DFT results

magnesium aluminum oxide MgAl$_4$O$_7$ (C2/c), Mg$_{\mathrm{i}}^{×}$ defect, 48 atoms per supercell, pure elements as reference
functional: LDA
remark: doubtful: it includes the strain energy of another functional's geometry
formation energy: 2.93 eV

TaMoSe3Te (Pmm2), neutral Mo-on-Ta antisite (next to 6 Se), 24-atom cell
functional: r2SCAN
remark: doubtful: the cell's symmetry or starting geometry may have kept it from a lower structure
density of states within about 0.4 eV of the Fermi level: 0.514 states/eV per atom

intermetallic V$_2$CuGa(001) (P2$_1$/m), 8.3 Å thick film
functional: HISS
remark: doubtful: it includes the strain energy of another functional's geometry
surface energy: 1.50 J/m²

LiSr2RuO6 (I4/m), (100) surface, 5.4 Å film
functional: r2SCAN
electron affinity: 4.68 eV

intermetallic Mo$_7$Cr (R$\bar{3}$m), Cu$_{\mathrm{Cr}}$ defect, 1 out of 4
functional: HSE06
density of states within about 0.4 eV of the Fermi level: 0.472 states/eV per atom

Ga8As5Sb3 (P-4), neutral Sb-on-As antisite (site 1 of 4), 32-atom cell, from the pure elements
functional: PET-OMat-S (machine-learned potential)
formation energy: 0.46 eV

GeSi3 (Pmm2)
functional: B1WC
calculated widest gap near the Fermi level: 0.863 eV
calculated gap between filled and empty levels: 0.863 eV

TiCo7Ni (Imm2)
functional: SevenNet-0 (machine-learned potential)
formation energy: -0.10 eV per atom